Formula & Space group & System & Functional & Remark & Surface energy [J/m2] \\
\hline
RuCo$_2$Ni$_2$Al$_5$ & Amm2 & (0 1 0) facet, thickness t = 6.0 Å & DFT (PBEsol) & - & 2.24 \\
AgF & P6$_3$/mmc & (10$\bar{1}$0) facet, thickness t = 5.3 Å & HSE12 & doubtful: it includes the strain energy of another functional's geometry & 0.31 \\
Ta$_2$AlO$_6$ & P4$_2$/mnm & (0 0 1) facet, thickness t = 13.4 Å & r²SCAN+SOC & doubtful: it includes the strain energy of another functional's geometry & 1.99 \\
GaInAs$_2$ & Pmc2$_1$ & (1 1 0) facet, thickness t = 7.2 Å & DFT (PBEsol) & - & 0.50 \\